DFT results

Calculations on S substituting for C (S_C) (site 2 of 3) in Zr8C5N3 (space group R-3m, rhombohedral) (1 in 10) with DFT (LDA) (remark: doubtful: it includes the strain energy of another functional's geometry) yield a substitutional energy of -0.60 eV.